First-principles data

Li replacing Zn (Li_{Zn}) in AgZn3GaS5 (P1) was studied in derived from HSE06, and from the study of a defect (r2SCAN, against HSE06's band edges, with one trapped carrier's self-interaction removed), where its distance of the dopant's acceptor level from the nearer band edge equals 0.36 eV. Within derived from HSE06, and from the study of a defect (r2SCAN, against HSE06's band edges, with one trapped carrier's self-interaction removed), Li on Zn's site in Zn2SnO4 (P4122) is found to have a distance of the dopant's acceptor level from the nearer band edge of 0.88 eV.